Calculated properties

formula & symmetry & method & result \\
\hline
Ni$_6$NbSb & Pmm2, orthorhombic & DFT (r2SCAN) & mean interband ε2 from 800 to 2500 nm 42 \\
Ni$_3$BaGe$_2$ & P6$_3$/mmc, hexagonal & DFT (r2SCAN) & interband ε2 (3 eV) 7.3; interband ε2 (5 eV) 7.6 \\
alpha-Rb$_2$Al$_2$O$_7$B$_2$ & - & r2SCAN + spin-orbit coupling & valence spin splitting 0.00 meV; valence spin splitting coefficient α 0.00 eV Å; conduction spin splitting 0.00 meV; conduction spin splitting coefficient α 0.00 eV Å \\
InMnMgO$_4$ & P4$_1$22, tetragonal & r2SCAN+U & energy above hull 62 meV/atom; density 5.17 g/cm³ \\